| Formula | System | Theory | Remark | Result |
|---|---|---|---|---|
| amorphous In-Zn oxide (In:Zn = 5:1) | O atom (bonded to 3 In; 3.74 Å from the defect) at interstitial H (charge +1; as a hydroxyl; nearest metals In at 2.6 Å, In at 2.7 Å, In at 2.9 Å, In at 3.0 Å and In at 3.2 Å) | LAK on r2SCAN geometries | such values missed their lab check; a learned potential made the glass | ¹⁷O quadrupole coupling constant (C_Q) 4.18 MHz |
| amorphous InGaZnO_x (In/Ga/Zn molar ratio 3/1/1) | O atom (bonded to 2 In and 1 Ga at 1.87 to 2.17 Å), defect-free, quenched sample 3 | r2SCAN with semicore states | such values missed their lab check; a learned potential made the glass | ¹⁷O quadrupole coupling constant (C_Q) 4.86 MHz |
| InGaZnO4 (amorphous, low density, 5.53 g/cm³) | O atom (bonded to 1 In, 1 Ga and 1 Zn; 3.47 Å from the defect) at an O vacancy (charge +2; the missing O was bonded to 2 In and 1 Zn; nearest metals Zn at 2.8 Å, In at 2.9 Å, Zn at 3.2 Å, In at 3.3 Å and Ga at 3.6 Å) | HSE06 on r2SCAN geometries | such values missed their lab check; a learned potential made the glass | ¹⁷O quadrupole coupling constant (C_Q) 3.81 MHz |
| amorphous Ga-Zn-O with Ga:Zn = 5:1 | O atom (bonded to 3 Ga; 3.00 Å from the defect) at interstitial H (charge -1; as a hydroxyl; nearest metals Ga at 2.4 Å, Ga at 2.6 Å, Ga at 2.6 Å, Ga at 2.8 Å and Zn at 2.8 Å) | LAK on r2SCAN geometries | such values missed their lab check; a learned potential made the glass; it may ionize in a larger cell; metals trap two of the electrons, and in HSE06 such forms are almost never as stable as charge +1; includes a lasting rearrangement of the glass | ¹⁷O quadrupole coupling constant (C_Q) 4.66 MHz |
| amorphous InGaZnO_x (In/Ga/Zn molar ratio 1/1/2) | O atom (bonded to 1 In, 1 Ga and 2 Zn; to 1 In and 3 Zn without the defect; 3.96 Å from the defect) at an O vacancy (charge +2; the missing O was bonded to 2 Ga and 1 Zn; nearest metals Ga at 1.7 Å, Zn at 1.9 Å, Ga at 1.9 Å, Zn at 3.3 Å and In at 3.3 Å) | r2SCAN | such values missed their lab check; a learned potential made the glass; the structure isn't a minimum in HSE06; includes a lasting rearrangement of the glass | ¹⁷O quadrupole coupling constant (C_Q) 1.84 MHz; electric field gradient asymmetry parameter 0.45 |
| amorphous InGaZnO_x (In/Ga/Zn molar ratio 5/1/6) | O atom (bonded to 2 In and 2 Zn at 2.03 to 2.23 Å), defect-free, quenched sample 3 | r2SCAN | such values missed their lab check; a learned potential made the glass | ¹⁷O quadrupole coupling constant (C_Q) 2.59 MHz; electric field gradient asymmetry parameter 0.05 |
| amorphous InGaZnO_x (In/Ga/Zn molar ratio 4/1/1) | O atom (bonded to 2 In and 2 Zn; to 2 In, 1 Ga and 1 Zn without the defect; 3.09 Å from the defect) at interstitial H (charge -1; as H on metal; nearest metals In at 1.8 Å, In at 2.5 Å, In at 2.9 Å, Zn at 3.3 Å and Zn at 3.5 Å) | LAK on r2SCAN geometries | such values missed their lab check; a learned potential made the glass; usually not the lowest form at this charge; includes a lasting rearrangement of the glass | ¹⁷O quadrupole coupling constant (C_Q) -2.52 MHz |
| Ga2O3 in the amorphous state | O atom (bonded to 3 Ga at 1.81 to 1.89 Å), defect-free, quenched sample 1 | r2SCAN | such values missed their lab check; a learned potential made the glass | ¹⁷O quadrupole coupling constant (C_Q) 4.87 MHz; electric field gradient asymmetry parameter 0.17 |
| amorphous InGaZnO_x (In/Ga/Zn molar ratio 1/3/2) | O atom (bonded to 3 Ga and 1 Zn at 1.89 to 2.08 Å), defect-free, quenched sample 3 | r2SCAN with semicore states | such values missed their lab check; a learned potential made the glass | ¹⁷O quadrupole coupling constant (C_Q) 1.65 MHz |
| amorphous In-Ga-Zn oxide (In:Ga:Zn = 2:1:1) | O atom (bonded to 3 In at 2.11 to 2.21 Å), defect-free, quenched sample 7 | LAK on r2SCAN geometries | such values missed their lab check; a learned potential made the glass | ¹⁷O quadrupole coupling constant (C_Q) 5.46 MHz |
| amorphous InGaZnO_x (In/Ga/Zn molar ratio 1/3/6) | O atom (bonded to 1 In, 1 Ga and 2 Zn; 3.90 Å from the defect) at an O vacancy (charge 0; the missing O was bonded to 1 In, 2 Ga and 1 Zn; nearest metals Ga at 1.6 Å, Ga at 1.7 Å, Zn at 1.8 Å, In at 2.8 Å and Ga at 3.2 Å) | LAK on r2SCAN geometries | such values missed their lab check; a learned potential made the glass | ¹⁷O quadrupole coupling constant (C_Q) 3.42 MHz |
| amorphous InGaZnO_x (In/Ga/Zn molar ratio 4/2/3) | O atom (bonded to 2 In and 1 Ga at 1.88 to 2.11 Å), defect-free, quenched sample 1 | r2SCAN with semicore states | such values missed their lab check; a learned potential made the glass | ¹⁷O quadrupole coupling constant (C_Q) 4.27 MHz |
| amorphous InGaZnO_x (In/Ga/Zn molar ratio 10/1/1) | O atom (bonded to 3 In and 1 Zn at 1.95 to 2.30 Å), defect-free, quenched sample 1 | LAK on r2SCAN geometries | such values missed their lab check; a learned potential made the glass | ¹⁷O quadrupole coupling constant (C_Q) 2.11 MHz |
| amorphous InGaZnO_x (In/Ga/Zn molar ratio 1/1/4) | O atom (bonded to 4 Zn at 1.94 to 2.05 Å), defect-free, quenched sample 4 | HSE06 on r2SCAN geometries | such values missed their lab check; a learned potential made the glass | ¹⁷O quadrupole coupling constant (C_Q) 3.96 MHz |
| amorphous InGaZnO_x (In/Ga/Zn molar ratio 3/1/2) | O atom (bonded to 1 Ga and 2 Zn; to 1 Ga and 3 Zn without the defect; 2.60 Å from the defect) at an O vacancy (charge +2; the missing O was bonded to 1 In, 1 Ga and 2 Zn; nearest metals Zn at 2.0 Å, Zn at 2.3 Å, In at 2.6 Å, Ga at 2.6 Å and In at 3.3 Å) | LAK on r2SCAN geometries | such values missed their lab check; a learned potential made the glass; the sign means little, as η is near 1 | ¹⁷O quadrupole coupling constant (C_Q) -3.96 MHz |
| amorphous Ga-Zn-O with Ga:Zn = 2:1 | O atom (of a hydroxyl; neighbours Zn at 1.95 Å (which has 4 O), Zn at 2.04 Å (2 O), Zn at 2.08 Å (5 O); H at 0.995 Å; 0.99 Å from the defect) at interstitial H (charge -1; as a hydroxyl; nearest metals Zn at 2.4 Å, Zn at 2.5 Å, Zn at 2.6 Å, Zn at 2.8 Å and Ga at 2.8 Å) | LAK on r2SCAN geometries | such values missed their lab check; a learned potential made the glass; metals trap two of the electrons, and in HSE06 such forms are almost never as stable as charge +1; includes a lasting rearrangement of the glass | ¹⁷O quadrupole coupling constant (C_Q) -4.48 MHz; electric field gradient asymmetry parameter 0.14 |
| amorphous Ga-Zn-O with Ga:Zn = 1:1 | O atom (bonded to 3 Ga; 2.86 Å from the defect) at interstitial H (charge +1; as a hydroxyl; nearest metals Ga at 2.2 Å, Zn at 2.4 Å, Zn at 2.5 Å, Zn at 2.6 Å and Ga at 2.7 Å) | r2SCAN | such values missed their lab check; a learned potential made the glass | ¹⁷O quadrupole coupling constant (C_Q) 4.84 MHz; electric field gradient asymmetry parameter 0.50 |
| amorphous In-Zn oxide (In:Zn = 1:2) | O atom (bonded to 5 Zn at 2.02 to 2.26 Å), defect-free, quenched sample 2 | LAK on r2SCAN geometries | such values missed their lab check; a learned potential made the glass | ¹⁷O quadrupole coupling constant (C_Q) 1.91 MHz |
| amorphous In-Ga-Zn oxide (In:Ga:Zn = 2:2:1) | O atom (bonded to 4 In; 3.95 Å from the defect) at interstitial H (charge +1; as a hydroxyl; nearest metals Zn at 2.4 Å, In at 2.4 Å, Zn at 2.6 Å, Ga at 2.7 Å and Zn at 2.9 Å) | HSE06 on r2SCAN geometries | such values missed their lab check; a learned potential made the glass | ¹⁷O quadrupole coupling constant (C_Q) 2.04 MHz |
| amorphous In-Zn-O with In:Zn = 2:1 | O atom (bonded to 4 In; 3.23 Å from the defect) at interstitial H (charge -1; as a hydroxyl; nearest metals Zn at 2.6 Å, In at 2.7 Å, In at 2.8 Å, Zn at 2.9 Å and In at 3.1 Å) | LAK on r2SCAN geometries | such values missed their lab check; a learned potential made the glass; it may ionize in a larger cell; metals trap two of the electrons, and in HSE06 such forms are almost never as stable as charge +1 | ¹⁷O quadrupole coupling constant (C_Q) -1.11 MHz |
| amorphous InGaZnO_x (In/Ga/Zn molar ratio 2/1/2) | O atom (bonded to 2 In and 2 Ga at 1.92 to 2.44 Å), defect-free, quenched sample 1 | r2SCAN | such values missed their lab check; a learned potential made the glass | ¹⁷O quadrupole coupling constant (C_Q) 2.63 MHz; electric field gradient asymmetry parameter 0.47 |
| amorphous InGaZnO_x (In/Ga/Zn molar ratio 1/2/1) | O atom (bonded to 2 Ga and 1 Zn; 2.24 Å from the defect) at interstitial H (charge +1; as a hydroxyl; nearest metals Ga at 2.4 Å, Ga at 2.4 Å, Zn at 2.4 Å, Ga at 2.7 Å and Zn at 2.8 Å) | r2SCAN | such values missed their lab check; a learned potential made the glass | ¹⁷O quadrupole coupling constant (C_Q) 4.92 MHz; electric field gradient asymmetry parameter 0.41 |